formula	space group	case	functional	remark	result
tetragonal Ba₄SbTe₂Br	#139	(100) surface plane, d_slab = 13.8 Å	MACE-MPA-0 (machine-learned potential)	-	E_surf 0.24 J m-2
tetragonal Ti₃Ru₂Cu	#123	Pd replacing Cu, on 1 of 4 sublattice sites	r²SCAN+rVV10	-	ΔE_sub -0.93 eV
NiSi₂	-	(311)-oriented film, ~15 Å thick, outermost Si replaced by Ge	GGA-PBEsol	-	near-Fermi-level density of states (DOS, window half-width ≈ 0.2 eV) 0.199 states/eV per atom
tetragonal TiPt₁₂In₃	#123	-	r²SCAN+rVV10	-	near-Fermi-level density of states (DOS, window half-width ≈ 0.4 eV) 0.564 states/eV per atom
Rh3Pt5	I4/mmm	Zn substituting for Pt (next to 6 Pt and 6 Rh), 1 in 20	r2SCAN meta-GGA	-	lattice parameter along the a axis 5.498 angstrom; length of lattice vector c 7.747 angstrom; average distance from the impurity site to the 12 nearest atoms 2.716 angstrom; lattice volume change on a per-atom basis -0.424 %
hexagonal Cu₁₁Al	#189	Au replacing Cu (site 4 of 4), on 1 of 33 sublattice sites	DFT-LDA	doubtful	near-Fermi-level density of states (DOS, window half-width ≈ 0.4 eV) 0.270 states/eV per atom
orthorhombic ScZr₂NbC₄	#74	-	r²SCAN+rVV10	-	volume 12.3 Å3/atom
GaAl5N4P2	P3m1	neutral Al-on-P antisite (next to 4 Al), 36-atom cell, from the pure elements	PET-OMat-S (machine-learned potential)	-	formation energy 2.27 eV